Calculated properties

- 4H-SiC in P63mc, interstitial H, 4H polytype, charge 0, spin 1/2, about C3v symmetry, nucleus: C with 4 Si at 1.88 to 1.91 Å and 1 H at 2.09 Å, 2.09 Å from the atom with the most spin, mean of 3 alike: PBEsol on HSE06 geometries (remark: this charge is never the stable one) A_iso(¹³C) 18.1 MHz, axial component b of the carbon-13 hyperfine tensor (A∥ = a + 2b) 4.19 MHz, net unpaired spin inside the atomic Voronoi polyhedron 0.040 electrons